Computed values

Ru (0001) bonded to Ta2O5 (110) | r2SCAN+rVV10 | interfacial separation 2.11 Å
rhombohedral Ga2O3 (0001) grown on cubic Ni (111) | r2SCAN+rVV10 (remark: an idealized interface; this method failed its lab check) | high-frequency (clamped-ion) inverse interface capacitance -1.6 m²/F | interface contribution to EOT (frozen ions) -0.5 Å
largely disordered RhTi/amorphous HfO2, with 4.5 O/nm² at the interface | r2SCAN meta-GGA (remark: a learned potential made the glass) | metal work function after separation from the dielectric 4.180 eV
tetragonal Ca4P2O (001) grown on TiO2 (100) [P4_2/mnm] | r2SCAN+rVV10 | work of separation per unit area 0.99 J/m2 | minimum interfacial distance 2.22 Å | interfacial dipole energy -1.73 eV